Computed values

EuIn2Si2 in P4mm, +1.2% uniaxial strain along [001]
functional: GGA-PBEsol
volume: 27.5 Å³/atom

Sc$_{3}$AlN$_{4}$ in C2/m
functional: GGA-PBE
volume: 10.8 Å³/atom